First-principles data

Crystal, Symmetry, Case, Theory, Result
TiZrAs(100) slab, I4/mmm, 3.7 Å thick film, r²SCAN, mean distance to the nearest neighbour 2.681 Å; distance between the film's outermost nuclei 2.355 Å; shortest distance between two atoms 2.650 Å
nickel arsenic sulfide (NiAsS), Pca2_1, "(010)-oriented surface, 11.2 Å thick film", r²SCAN, mean distance to the nearest neighbour 2.286 Å; distance between the film's outermost nuclei 9.903 Å; shortest distance between two atoms 2.245 Å
ScYTe(100) slab, P4/nmm, 8.4 Å thick film, r²SCAN, mean distance to the nearest neighbour 3.073 Å; distance between the film's outermost nuclei 6.653 Å; shortest distance between two atoms 3.050 Å
SnMgNa2Se4(100) slab, I-4, 10.3 Å thick film, GGA-PBEsol, mean distance to the nearest neighbour 2.628 Å; distance between the film's outermost nuclei 9.971 Å; shortest distance between two atoms 2.468 Å
Mo2Nb(110) slab, I4/mmm, 13.4 Å thick film, r²SCAN, mean distance to the nearest neighbour 2.689 Å; distance between the film's outermost nuclei 11.29 Å; shortest distance between two atoms 2.626 Å
ZnNi5Pt6(001) slab, Immm, 5.7 Å thick film, GGA-PBEsol, mean distance to the nearest neighbour 2.567 Å; distance between the film's outermost nuclei 3.740 Å; shortest distance between two atoms 2.531 Å
bismuth telluride (Bi2Te3), R3m, "sheet, 1-layer-thick film", HSE06+D3, mean distance to the nearest neighbour 3.082 Å; height between the outermost atoms 7.569 Å; lattice constant a 4.354 Å
ZrTiSb2, P21, "(100) surface, 11.0 Å film", r²SCAN, mean distance to the nearest neighbour 2.834 Å; distance between the film's outermost nuclei 10.02 Å; shortest distance between two atoms 2.785 Å
Cu4Pt5(100) slab, I4/mmm, 8.1 Å thick film, r²SCAN, mean distance to the nearest neighbour 2.571 Å; distance between the film's outermost nuclei 6.571 Å; shortest distance between two atoms 2.543 Å
VSc2C2(110) slab, C2/c, 9.1 Å thick film, r²SCAN, mean distance to the nearest neighbour 2.060 Å; distance between the film's outermost nuclei 8.493 Å; shortest distance between two atoms 1.924 Å
AuPtTi(100) slab, P4/nmm, 10.1 Å thick film, r²SCAN, mean distance to the nearest neighbour 2.611 Å; distance between the film's outermost nuclei 8.519 Å; shortest distance between two atoms 2.492 Å
ThBa2S6(100) slab, P4_2/nmc, 8.2 Å thick film, HSE, mean distance to the nearest neighbour 2.544 Å; distance between the film's outermost nuclei 7.421 Å; shortest distance between two atoms 2.072 Å
BiAgSr(001) slab, P4/nmm, 22.5 Å thick film, r²SCAN, mean distance to the nearest neighbour 3.135 Å; distance between the film's outermost nuclei 19.62 Å; shortest distance between two atoms 3.032 Å
GaCuPd, -, "(100) film, thickness of about 8 Å, with substitution of the outermost Cu by Li", GGA-PBEsol, mean distance to the nearest neighbour 2.558 Å; height between the outermost atoms 7.032 Å; distance from a replaced site to the nearest atom of the rest of the film 2.681 Å
SnPd2La2, -, "(100) film, approximately 12 Å thick, indexed in the ordered unit cell, with Y on the outermost La sites", GGA-PBEsol, mean distance to the nearest neighbour 2.865 Å; height between the outermost atoms 9.761 Å; distance from a replaced site to the nearest atom of the rest of the film 2.798 Å
molybdenum dioxide (MoO2), -, "(110) film, thickness of about 10 Å, with substitution of the outermost O by Se", GGA-PBEsol, mean distance to the nearest neighbour 2.024 Å; height between the outermost atoms 11.54 Å; distance from a replaced site to the nearest atom of the rest of the film 2.623 Å
ZnAgSr2(110) slab, P4/mmm, 8.2 Å thick film, r²SCAN, mean distance to the nearest neighbour 3.286 Å; distance between the film's outermost nuclei 5.546 Å; shortest distance between two atoms 3.203 Å
Mo3V2Nb4(10-10) slab, P-3m1, 3.9 Å thick film, r²SCAN, mean distance to the nearest neighbour 2.457 Å; distance between the film's outermost nuclei 2.474 Å; shortest distance between two atoms 2.264 Å
FeTaTe3, P21/m, "sheet, 2 layers", rev-vdW-DF2, mean distance to the nearest neighbour 2.669 Å; height between the outermost atoms 11.65 Å; mean spacing of the layers 7.074 Å
Sc5GeSe5(100) slab, C2/m, 11.4 Å thick film, r²SCAN, mean distance to the nearest neighbour 2.649 Å; distance between the film's outermost nuclei 10.01 Å; shortest distance between two atoms 2.563 Å
Sn2Pd4La(101) slab, I4/mcm, 14.6 Å thick film, r²SCAN, mean distance to the nearest neighbour 2.710 Å; distance between the film's outermost nuclei 13.97 Å; shortest distance between two atoms 2.614 Å
Ni5Si(010) slab, Cmmm, 20.4 Å thick film, GGA-PBEsol, mean distance to the nearest neighbour 2.403 Å; distance between the film's outermost nuclei 18.57 Å; shortest distance between two atoms 2.365 Å
Zr3Hf2C2N3(110) slab, I4/mmm, 6.9 Å thick film, r²SCAN, mean distance to the nearest neighbour 2.236 Å; distance between the film's outermost nuclei 4.674 Å; shortest distance between two atoms 2.176 Å
bismuth oxysulfide (Bi2O2S), Pnnm, "(100)-oriented surface, 5.7 Å thick film", HSE, mean distance to the nearest neighbour 2.263 Å; distance between the film's outermost nuclei 6.120 Å; shortest distance between two atoms 2.100 Å